We ran PBEsol+SOC on Li2AcBSe2S2 [Fmm2] (remark: doubtful: it includes the strain energy of another functional's geometry) and found that its mixing energy relative to Li2AcBS4 and Li2AcBSe4 in the I-42m structure is 0.480 meV per atom.